Computed values

AuCu$_2$AlS$_4$ in No. 121, Zn$_{Al}$, 1 in 4 by AM05 (remark: doubtful: it includes the strain energy of another functional's geometry) => substitution energy E$_{sub}$ 1.6 eV
Ti$_2$ZnSn in No. 139 by TM => electronic DOS in a window of about ±0.4 eV centered on the Fermi energy 0.790 states/eV per atom
Pd$_3$Sn in No. 139, (100) surface, 8.1 Å film by HSEsol => electronic DOS in a window of about ±0.2 eV centered on the Fermi energy 0.334 states/eV per atom
Mg$_8$Ga in No. 139, (001) surface, 8.8 Å film by MACE-MPA-0 (machine-learned potential) => surface formation energy 0.7 J m⁻²
MgHf$_2$Pd$_9$ in No. 123 by HSE06 => electronic DOS in a window of about ±0.4 eV centered on the Fermi energy 0.285 states/eV per atom
Ru4Co4Si3Ge in Pm by LDA => electronic DOS in a window of about ±0.4 eV centered on the Fermi energy 1.036 states/eV per atom, degree of spin polarisation around E$_F$ -5.53 %, max. atomic spin moment m$_s$ 0.345 μB
Ca$_2$In$_2$Bi$_3$, film, in (001) orientation,, about 10 Å thick ({0001} on the underlying hexagonal axes), with Cd for the outermost In by HSE06 => electron work function 5.0 eV
Nb$_4$SbSe$_8$ in No. 216, (001) surface, 5.3 Å film by PBEsol+DMFT => maximum long-time d-shell magnetic moment in the paramagnetic phase 0.383 μB, largest equal-time local magnetic moment of any d shell 1.693 μB, quasiparticle mass enhancement 1/Z 1.357
niobium oxydibromide in No. 5, 2D sheet, 2 layers by HSE06+D3 => VBM depth below vacuum 6.4 eV
ordered Cd$_{0.2}$Zn$_{0.8}$Se$_{0.8}$Te$_{0.2}$ in No. 8, neutral Li$_{i}$, 30-atom cell by r²SCAN => maximum host-atom displacement 0.215 angstrom
Ag3Cu2 in I4/mmm, (110) surface, 4.0 Å film by MEAM (force field) => surface formation energy 1.0 J m⁻²
ordered Mg$_{0.4}$Zn$_{0.6}$Se in No. 119, (100) surface, 6.1 Å film by HISS => calculated energy gap 3.3 eV
zinc-blende beryllium selenide in No. 216 by LDA => calculated maximum gap around the Fermi energy 2.497 eV, calculated energy separation between the highest filled and lowest empty states 2.497 eV [experiment: band gap 4.0 eV]
In$_3$GaAl$_2$P$_6$ in No. 6, neutral V$_{P}$ (site 6 of 6), 24-atom cell by HSEsol => calculated maximum gap around the Fermi energy 0.628 eV, calculated energy separation between the highest filled and lowest empty states 0.000 eV
InTaOBr4 in C2, sheet, 2 layers by r2SCAN+rVV10 => electron band mass 0.52 mₑ
TiPdIn in No. 194, (10-10) surface, 12.0 Å film by PET-OMAD-S (machine-learned potential) => surface formation energy 1.7 J m⁻²
BaCaS2 in P63/mmc, (11-20) surface, 8.3 Å film by r²SCAN => conduction band minimum below the vacuum level 1.4 eV
MnFe$_5$Al$_6$ in No. 65, (010) surface, 18.2 Å film by SevenNet-0 (machine-learned potential) => surface formation energy 1.6 J m⁻²
Cu$_3$TeS$_3$F in No. 160, neutral Cu$_{i}$, 32-atom cell by GGA-PBEsol => calculated energy separation between the highest filled and lowest empty states 0.000 eV
BaTiAs$_2$O$_8$ in No. 12, Si$_{As}$, 1 in 8 by r²SCAN => net spin magnetization integrated over the cell 1 μB, max. atomic spin moment m$_s$ 0.589 μB
AgAlSe2 in R-3m, (11-20) surface, 7.4 Å film by r²SCAN => VBM depth below vacuum 6.1 eV
Be$_4$Si$_3$CN$_8$ in No. 5 by GGA-PBEsol => electron band mass 0.38 mₑ
Sc3C in R-3m by r2SCAN+rVV10 => electronic DOS in a window of about ±0.2 eV centered on the Fermi energy 1.258 states/eV per atom, mean Fermi speed 1.653 10⁵ m/s
LaCuAuGe$_2$ in No. 119, neutral V$_{Cu}$, 25-atom cell, from the pure elements by r2SCAN+SOC (remark: doubtful: it includes the strain energy of another functional's geometry) => E$_{form}$ 0.5 eV
HgZn3STe3 in P3m1, (11-20) surface, 6.4 Å film by r²SCAN => surface formation energy 0.2 J m⁻²
Pd$_5$Sn in No. 155 by r²SCAN => bulk modulus K 173 GPa
Ni2SnSb in Pmmn, Cd substituting for Sb, 1 in 8 by GGA-PBEsol => electronic DOS in a window of about ±0.4 eV centered on the Fermi energy 0.487 states/eV per atom
Au$_3$Ag in No. 187, (11-20) surface, 7.1 Å film by GGA-PBEsol (remark: doubtful) => electronic DOS in a window of about ±0.2 eV centered on the Fermi energy 0.401 states/eV per atom
ordered Sb$_2$S$_{1.5}$Se$_{1.5}$ in No. 26, 2D sheet, 1 layer by GLLB-SC => electron band mass 0.24 mₑ
Sc$_2$ZrPd$_3$ in No. 123, (110) surface, 4.6 Å film by GGA-PBEsol => surface formation energy 1.4 J m⁻²
Sr$_2$PtAuAl$_{12}$ in No. 139 by PBEsol+SOC => volume 20 Å³/atom
CrCo$_2$ in No. 63 by r²SCAN => Debye temperature from elastic constants 618.6 K